Computed values

Crystal  Symmetry  Case  Functional  Theoretical bandgap [eV]
CsCdTlCl6  P312  +1.5% biaxial strain in the (0001) plane, other dimensions held  r2SCAN50+SOC  6.44
SnCdSe2  P-4m2, No. 115  -  r2SCAN meta-GGA  0.35